P63/mmc CaIn2P2(0001) on Pnma YF3(101) by r2SCAN+rVV10 with HSE06 band edges => VBM of CaIn<sub>2</sub>P<sub>2</sub> relative to YF<sub>3</sub> 6.95 eV, CBM of CaIn<sub>2</sub>P<sub>2</sub> relative to YF<sub>3</sub> -2.22 eV
Pa-3 RuTe2(100) on F-43m GaSb(110) by r2SCAN+rVV10 with HSE06 band edges => VBM of RuTe<sub>2</sub> relative to GaSb -0.954 eV, CBM of RuTe<sub>2</sub> relative to GaSb -0.868 eV